Computed values

With PET-OMat-S (machine-learned potential), we obtain for HgCu<sub>2</sub>Bi (Pmmn) (remark: without LO-TO splitting) a maximum zone-center phonon frequency (no LO-TO splitting) of 203 cm⁻¹.
Calculations on RbCdIrCl6 (P312) with HSE06 yield a lattice parameter a of 6.571 angstrom, a cell length c of 7.304 angstrom, a theoretical density of 3.665 g/cm^3, a mean nearest-neighbour distance of 2.490 angstrom and an average distance from Cl to its 2 nearest neighbors of 2.498 angstrom.
Calculations on ZrAuCd<sub>2</sub> (P4/mmm) (constrained to the ZrAuIn<sub>2</sub> lattice) with PET-OMat-S (machine-learned potential) (remark: without LO-TO splitting) yield a maximum zone-center phonon frequency (no LO-TO splitting) of 182 cm⁻¹.
Calculations on 4H-SnS<sub>2</sub> (+4.5% (0001) biaxial strain) with r²SCAN+rVV10 yield an E<sub>strain</sub> of 41.81 meV atom⁻¹ and an average in-plane normal stress (+ tensile, − compressive) of 6.071 GPa.
With PET-OMAD-S (machine-learned potential), we obtain for SrCuGa (P63/mmc) a G<sub>VRH</sub> of 15.03 GPa, a Young's modulus (Voigt–Reuss–Hill average) of 40.27 GPa, an elastic constant C<sub>11</sub> of 84.62 GPa, an elastic constant C<sub>12</sub> of 59.15 GPa, an elastic constant C<sub>13</sub> of 32.54 GPa and an elastic constant C<sub>33</sub> of 33.44 GPa.
Calculations on B<sub>2</sub>PSb (R3m) with GGA-PBEsol yield a computed lowest direct bandgap of 1.536 eV.
With PET-OMAD-S (machine-learned potential), we obtain for CdHg3ZnSe5 (Imm2) a V/N of 27.3 Å³ per atom.
Calculations on ordered Ba<sub>0.75</sub>Sr<sub>0.25</sub>C<sub>2</sub> (C2) (shear strain of +5.4% between the [100] and [010] directions) with DD-RSH-CAM+SOC yield a computed lowest direct bandgap of 4.890 eV.